Crystal	System	Theory	Remark	ΔBE(I 3d5/2) vs. I bonded to In in InI₃(g) [eV]	Initial-state term of ΔE_B(I 3d5/2) relative to I attached to In in InI₃ gas [eV]	I 3d5/2 core-level shift minus its initial-state part, relative to I bonded to In in gas-phase InI₃ [eV]
α-cristobalite SiO₂ (101) with silanol number α_OH = 4.9 nm⁻² (single silanols)	I atom (bonded to In; accepting an H bond from O; one of 3 alike) of intact adsorbed InI3, at a coverage of 0.61/nm²	r2SCAN ΔSCF on r2SCAN+rVV10 geometries	not checked against measurements	-0.82	-0.33	-0.49